Computed values

DFT-LDA run on RbHg4Bi3 (No. 123) (remark: doubtful) finished: average DOS within approximately ±0.2 eV of the Fermi level = 0.436 states/eV per atom